{"compound": "Hg2 S1 Te1", "space_group": "P-4m2, tetragonal", "system": "phosphorus dopant on a sulfur site, under -0.5% of biaxial strain in the (001) plane, 1 in 8", "method": "optB88-vdW", "substitution energy [eV]": 1.22}
{"compound": "zinc-blende indium antimonide", "system": "(110) surface, 9.2 Å film", "method": "HSE06", "electron affinity [eV]": 3.58, "experiment": "electron affinity 4.59 eV (single crystal, (110) face, photoelectric threshold minus gap)"}
{"compound": "C1 Re2", "space_group": "P6₃/mmc, hexagonal", "system": "neutral oxygen interstitial defect, 24-atom cell", "method": "r²SCAN", "largest shift of a host atom [Å]": 0.133}
{"compound": "C5 Hf4 Ti1", "space_group": "C2/m, monoclinic", "system": "(100) surface, 18.6 Å film", "method": "PET-MAD-S 1.6 (machine-learned potential)", "surface energy [J/m²]": 4.22}
{"compound": "Hf1 N6 Ti3 Zr2", "space_group": "P3m1, trigonal", "method": "PBE", "density of states within about 0.4 eV of the Fermi level [states/eV per atom]": 0.383}
{"compound": "β-tungsten diphosphide", "system": "(010) surface, 5.5 Å film", "method": "PBE", "work function [eV]": 5.15}
{"compound": "S1 Se1 Sn1", "space_group": "P3m1, trigonal", "system": "neutral fluorine interstitial defect, 24-atom cell, from the pure elements", "method": "PBE+D3(BJ)", "defect formation energy [eV]": -1.42}
{"compound": "Os2 Zr1", "space_group": "P6₃/mmc, hexagonal", "system": "scandium dopant on a zirconium site, 1 in 12", "method": "r²SCAN", "lattice constant a [Å]": 5.197, "lattice constant c [Å]": 8.577, "mean distance from the doped site to its 16 nearest neighbours [Å]": 3.083, "change in volume per atom [%]": -0.099}
{"compound": "rock-salt zirconium nitride", "space_group": "Fm-3m, cubic", "system": "hafnium dopant on a zirconium site, 1 in 16", "method": "PBE", "density of states within about 0.4 eV of the Fermi level [states/eV per atom]": 0.322}
{"compound": "Sc3In2N5", "space_group": "R-3m", "system": "Si substituting for In, 1 in 6", "method": "PBEsol", "remark": "doubtful", "substitution energy [eV]": -0.66}
{"compound": "C5 Nb2 Ta3", "space_group": "C2/m, monoclinic", "method": "r²SCAN", "lattice constant a [Å]": 9.996, "lattice constant b [Å]": 4.477, "lattice constant c [Å]": 7.070, "β of the conventional cell [°]": 135.0}
{"compound": "Fe2Pt3Ni3", "space_group": "Pmm2", "system": "neutral Pt-on-Fe antisite (site 2 of 2), 32-atom cell", "method": "PBEsol", "density of states within about 0.4 eV of the Fermi level [states/eV per atom]": 0.947, "spin polarisation near the Fermi level [%]": -42.92, "net spin moment of the cell [μB]": 34.1, "largest spin moment on one atom [μB]": 3.043}